Calculated properties

Al0.75Ga0.25As0.4375P0.5625/Al0.25Ga0.75As0.4375P0.5625 on AlAs0.4375P0.5625(001) | HSE06+SOC | electron barrier from the first layer into the second: 0.261 eV | hole barrier from the first layer into the second: -0.287 eV | computed first layer's gap: 2.048 eV | computed second layer's gap: 2.022 eV
β-Al1.25In0.25Ga0.5O3/β-Ga2O3 interface, coherently strained to (−201)-oriented β-Al0.5Ga1.5O3 | a dielectric-dependent hybrid+SOC | electron barrier from the first layer into the second: -0.762 eV | computed first layer's gap: 6.019 eV | computed second layer's gap: 5.163 eV
Al0.0625Ga0.9375Sb/InAs on InAs(001) | HSE06+SOC | electron barrier from the first layer into the second: -0.929 eV | hole barrier from the first layer into the second: 0.577 eV | computed first layer's gap: 0.652 eV | computed second layer's gap: 0.300 eV
β-AlIn0.25Ga0.75O3/β-Al0.75Ga1.25O3 on β-AlIn0.25Ga0.75O3(010) | a dielectric-dependent hybrid+SOC | electron barrier from the first layer into the second: 0.162 eV | computed first layer's gap: 5.796 eV | computed second layer's gap: 5.846 eV
Ge0.71875Si0.28125/Ge0.5Si0.5 interface, coherently strained to (001)-oriented Ge | HSE06+SOC | electron barrier from the first layer into the second: -0.226 eV | hole barrier from the first layer into the second: 0.119 eV | computed first layer's gap: 0.774 eV | computed second layer's gap: 0.668 eV
Ga0.5Al0.5As/AlP0.25As0.75 interface, coherently strained to (001)-oriented Ga0.5Al0.5As | HSE06+SOC | electron barrier from the first layer into the second: -0.393 eV | hole barrier from the first layer into the second: 0.368 eV | computed first layer's gap: 1.955 eV | computed second layer's gap: 1.930 eV
AlSb0.25As0.75/Al0.6875In0.3125As interface, coherently strained to (110)-oriented InP | HSE06+SOC | electron barrier from the first layer into the second: -0.125 eV | hole barrier from the first layer into the second: 0.159 eV | computed first layer's gap: 1.599 eV | computed second layer's gap: 1.633 eV
GaSb/Al0.8125In0.1875Sb interface, coherently strained to (110)-oriented In0.4375Al0.5625Sb | HSE06+SOC (remark: a layer has next to no gap) | electron barrier from the first layer into the second: 0.869 eV | hole barrier from the first layer into the second: 0.423 eV | computed first layer's gap: -0.025 eV | computed second layer's gap: 1.267 eV
GaP0.4375As0.5625/Ga0.625In0.375P interface, coherently strained to (001)-oriented GaAs | HSE06+SOC | electron barrier from the first layer into the second: -0.019 eV | hole barrier from the first layer into the second: 0.298 eV | computed first layer's gap: 1.672 eV | computed second layer's gap: 1.951 eV
ZnTe/AlSb0.875P0.125 interface, coherently strained to (110)-oriented AlSb | HSE06+SOC (remark: this method failed a lab check: barrier for electrons) | electron barrier from the first layer into the second: -0.059 eV
GaSb0.8125P0.1875/InP0.5625As0.4375 interface, coherently strained to (001)-oriented Al0.0625Ga0.9375Sb | HSE06+SOC | electron barrier from the first layer into the second: -0.431 eV | hole barrier from the first layer into the second: 0.615 eV | computed first layer's gap: 0.454 eV | computed second layer's gap: 0.638 eV
LaGaO3/LaSc0.75Al0.25O3 interface, coherently strained to (001)-oriented LaGaO3 | a dielectric-dependent hybrid+SOC (remark: this method failed a lab check: barrier for electrons) | electron barrier from the first layer into the second: 0.638 eV